First-principles data

DFT-LDA gives the (110) face of B2 CoAl (Pm-3m, No. 221) (film thickness 11.9 Å) a vacuum work function of 5.1 eV.